[optB88-vdW//rev-vdW-DF2] surface step HCOOH* + F* → HCOO* + HF* on an Mo(110) slab carrying 7.1 preadsorbed F atoms per nm², 1.12 nm² cell (remark: the same calculation in rev-vdW-DF2 missed its lab check on clean surfaces' barriers; the layer rearranges into a higher form than its reference, and a lower one may exist): activation energy E_a (reference: reactants adsorbed separately) = 0.42 eV, change in transition-state energy from the clean surface, with both energies relative to the gas = 0.74 eV
[rev-vdW-DF2] CH3C(O)NCH2* + O* → CH3C(O)NCH* + OH* on Rh(111) (remark: this method missed its lab check): activation energy E_a (reference: reactants adsorbed separately) = 1.52 eV
[optB88-vdW//rev-vdW-DF2] the reaction CH2C(N)CHO* + O* → CH2C(N)CO* + OH* on Cu(111) (remark: the same calculation in rev-vdW-DF2 missed its lab check): activation energy E_a (reference: reactants adsorbed separately) = 1.44 eV
[optB88-vdW//rev-vdW-DF2] CH3CO* + O* → CH2CO* + OH* on Ru(10-15) (remark: the same calculation in rev-vdW-DF2 missed its lab check): activation energy E_a (reference: reactants adsorbed separately) = 1.28 eV
[optB88-vdW//rev-vdW-DF2] the reaction CH2CH* + O* → CH2C* + OH* on Ir(211) (remark: the same calculation in rev-vdW-DF2 missed its lab check): activation energy E_a (reference: reactants adsorbed separately) = 1.71 eV
[r2SCAN+rVV10//rev-vdW-DF2] surface reaction Al(N(CH3)2)2(ads) + Ti(CH3)Cl3(ads) → Al(N(CH3)2)2Cl(ads) + Ti(CH3)Cl2(ads) on Al-terminated γ-TiAl(110) (remark: the same calculation in rev-vdW-DF2 missed its lab check; close to its periodic image, so may depend on the cell's size; a lower minimum lies just before the saddle; the slab's lower magnetic state isn't used): activation energy E_a (reference: reactants adsorbed separately) = 0.61 eV
[r2SCAN+rVV10//rev-vdW-DF2] surface reaction NH3* + I* ⟶ NH2* + HI* on the Al/Ir-terminated IrAl(110) slab (remark: the same calculation in rev-vdW-DF2 missed its lab check): activation energy E_a (reference: reactants adsorbed separately) = 1.85 eV
[r2SCAN+rVV10//rev-vdW-DF2] surface step H2* + Cl* → HCl* + H* over N/Ti-terminated TiN(100) (remark: the same calculation in rev-vdW-DF2 missed its lab check; freeing the products takes more than this barrier; a reactant or product has no intact minimum): activation energy E_a (reference: reactants adsorbed separately) = 1.87 eV
[r2SCAN+rVV10//rev-vdW-DF2] H2_ads + Cl_ads -> HCl_ads + H_ads on t-WSi2(112) (Si-terminated) (remark: the same calculation in rev-vdW-DF2 missed its lab check): activation energy E_a (reference: reactants adsorbed separately) = 1.19 eV
[RPBE//rev-vdW-DF2] AlH(CH3)2F* + RuF4* → Ru(CH3)F4* + AlH(CH3)F* step on the (100) surface of RuAl with Al termination (remark: the barrier may be too low, as DFT didn't follow the whole path): activation energy E_a (reference: reactants adsorbed separately) = 1.49 eV
[optB88-vdW//rev-vdW-DF2] CH3C(O)NCH2* + O* → CH3C(O)NCH* + OH* on Co(0001) (remark: the same calculation in rev-vdW-DF2 missed its lab check): activation energy E_a (reference: reactants adsorbed separately) = 1.20 eV
[optB88-vdW//rev-vdW-DF2] the reaction RhCl(CO)2* + SiH3* → Rh(CO)2* + SiH3Cl* on Si-terminated MnP-type RhSi(011) (axes b < a < c) (remark: the same calculation in rev-vdW-DF2 missed its lab check; further bonds break past the saddle): activation energy E_a (reference: reactants adsorbed separately) = 0.92 eV